Au1 Ir2 Zn3(131) (Cmmm), Au1 Ir2 Zn3-terminated, with Au1 Ir2 Zn3 beneath by r2SCAN → direction-averaged surface stress (tensile positive) 3.7 N/m
F8 Rh1 Sr2(110) (C2/m), F-terminated, with Sr beneath by r2SCAN → direction-averaged surface stress (tensile positive) 1.7 N/m
Ge1 Pt1 Se1(100) (Pca21), GeSe-terminated, with Pt beneath by r2SCAN → direction-averaged surface stress (tensile positive) -0.4 N/m
Nb2 Ni1 O6(001) (P42/mnm), terminated by a half layer of NiO2, with NbO2 beneath by r2SCAN+U → direction-averaged surface stress (tensile positive) 0.0 N/m
Ir1 La4 S1 Se2(001) (P2/m), terminated by a half layer of Se, with La beneath by r2SCAN+rVV10 → direction-averaged surface stress (tensile positive) -0.3 N/m
C49 HfGe2(010), Ge-terminated, with Hf beneath by r2SCAN → direction-averaged surface stress (tensile positive) 1.3 N/m
O7 Rb2 U2(010) (P21/c), terminated by 2 O, with RbUO beneath by r2SCAN → direction-averaged surface stress (tensile positive) 0.0 N/m
CaScIrO6 (P-31c), (10-12) surface, ending in O over O, O and O by r2SCAN → direction-averaged surface stress (tensile positive) 0.1 N/m
Ag3 O4 P1(001) (C2/c), terminated by a half layer of Ag, with Ag and O beneath by r2SCAN → direction-averaged surface stress (tensile positive) -0.5 N/m
Co5 Ga2 Sm2(0001) (R-3m), terminated by a half layer of Co, with Sm beneath by r2SCAN → direction-averaged surface stress (tensile positive) 3.3 N/m
Ag6 F12 Mn1(11-20) (R-3), AgF-terminated, with AgF and F beneath by r2SCAN → direction-averaged surface stress (tensile positive) -0.1 N/m
ordered Hf0.5Ti0.5O2(100) (Cmmm), O-terminated, with HfTiO2 beneath by r2SCAN → direction-averaged surface stress (tensile positive) 1.5 N/m
Ba6Sn2NF (Fm-3m), (110) surface, ending in 2 Ba over Ba2Sn2NF by r2SCAN+rVV10 → direction-averaged surface stress (tensile positive) 0.2 N/m
AgPS (Pnma), (010) surface, ending in AgPS over AgPS by r2SCAN → direction-averaged surface stress (tensile positive) 0.7 N/m
Fe1 Ge1 Mn1(100) (Pmmn), Fe1 Ge1 Mn1-terminated, with Fe1 Ge1 Mn1 beneath by r2SCAN → direction-averaged surface stress (tensile positive) 1.0 N/m
RhTe (P63/mmc), (10-11) surface, ending in half a plane of Rh over Te by r2SCAN → direction-averaged surface stress (tensile positive) 1.1 N/m